{"formula": "NdCoAsO", "sg": "P4/nmm", "xc": "DFT-r2SCAN", "net magnetisation without the 4f contribution [μB per formula unit]": 0.58, "magnetization μ₀M without 4f moments [T]": 0.10, "degree of spin polarisation at the Fermi energy in per cent (4f moments omitted)": 35}
{"formula": "Nd5Fe2B6", "sg": "R-3m", "xc": "DFT-r2SCAN", "net magnetisation without the 4f contribution [μB per formula unit]": 0.00}
{"formula": "Ba2HoCu3O6", "sg": "P4/mmm", "xc": "DFT-r2SCAN", "net magnetisation without the 4f contribution [μB per formula unit]": 0.00}
{"formula": "LiNd2OsO6", "sg": "P21/c", "xc": "DFT-r2SCAN", "net magnetisation without the 4f contribution [μB per formula unit]": 0.00}
{"formula": "DyMn2O5", "sg": "Pbam", "xc": "r²SCAN+U", "net magnetisation without the 4f contribution [μB per formula unit]": 0.00}
{"formula": "Tm2V2O7 pyrochlore", "xc": "r²SCAN+U", "net magnetisation without the 4f contribution [μB per formula unit]": 2, "magnetization μ₀M without 4f moments [T]": 0.19}
{"formula": "K3Pm3NpS8", "sg": "R-3m", "xc": "r²SCAN+rVV10", "net magnetisation without the 4f contribution [μB per formula unit]": 0.00}
{"formula": "Sr2NdCu2GaO7", "sg": "Ima2", "xc": "r²SCAN+U", "net magnetisation without the 4f contribution [μB per formula unit]": 0.00}
{"formula": "Sm2Cr2Fe15", "sg": "R-3m", "xc": "DFT-r2SCAN", "net magnetisation without the 4f contribution [μB per formula unit]": 36.17, "magnetization μ₀M without 4f moments [T]": 1.59, "degree of spin polarisation at the Fermi energy in per cent (4f moments omitted)": -35}
{"formula": "Ra2PmPtO6", "sg": "Fm-3m", "xc": "DFT-r2SCAN", "remark": "4f levels left out", "net magnetisation without the 4f contribution [μB per formula unit]": 1, "magnetization μ₀M without 4f moments [T]": 0.074, "degree of spin polarisation at the Fermi energy in per cent (4f moments omitted)": -100}
{"formula": "Pr2Rh3Ge5", "sg": "Ibam", "xc": "DFT-r2SCAN", "net magnetisation without the 4f contribution [μB per formula unit]": 0.00}
{"formula": "HoCo12B6", "sg": "R-3m", "xc": "DFT-r2SCAN", "net magnetisation without the 4f contribution [μB per formula unit]": 9.56, "magnetization μ₀M without 4f moments [T]": 0.60, "degree of spin polarisation at the Fermi energy in per cent (4f moments omitted)": -30}
{"formula": "Nd6PuO12", "sg": "R-3", "xc": "DFT-r2SCAN", "net magnetisation without the 4f contribution [μB per formula unit]": 2, "magnetization μ₀M without 4f moments [T]": 0.078}
{"formula": "Dy3Co2Ge4", "sg": "C2/m", "xc": "DFT-r2SCAN", "net magnetisation without the 4f contribution [μB per formula unit]": 0.00}
{"formula": "TbCmV2O8", "sg": "I-4m2", "xc": "DFT-r2SCAN", "net magnetisation without the 4f contribution [μB per formula unit]": 7, "magnetization μ₀M without 4f moments [T]": 0.49}
{"formula": "Dy2CuGe4O12", "sg": "P-1", "xc": "r²SCAN+U", "net magnetisation without the 4f contribution [μB per formula unit]": 1, "magnetization μ₀M without 4f moments [T]": 0.047}